First-principles data

We ran PET-OMat-S (machine-learned potential) on a sheet of Pt6TeSe10S and found that its mixing enthalpy ΔH_mix with respect to Pt3Se5S and Pt3TeSe5 in the same 2D structure is -0.629 meV/atom.